{"compound": "monoclinic zirconium oxide", "system": "Zr-site vanadium, charge +2, spin 1/2, about C1 symmetry, nucleus: Zr with 7 O at 2.03 to 2.23 Å, 2.22 Å from the atom with the most spin", "method": "DD-PBE0 on HSE06 geometries", "remark": "not checked against measurements; a lower, rearranged state exists", "⁹¹Zr quadrupole coupling constant C_Q [MHz]": -35.3}
{"compound": "HfZrO4", "space_group": "Pc", "system": "N on O's site next to Y on Hf's site, polar orthorhombic phase, Hf and Zr in alternate (001) planes, charge +3, spin 1/2, on the O site with 2 Hf and 1 Zr at a mean 2.11 Å, about C1 symmetry, nucleus: Zr with 6 O at 1.99 to 2.24 Å and 1 N at 2.26 Å, 2.26 Å from the atom with the most spin", "method": "r2SCAN on HSE06 geometries", "⁹¹Zr quadrupole coupling constant C_Q [MHz]": 54.4, "net spin within the atom's Voronoi cell [electrons]": 0.020}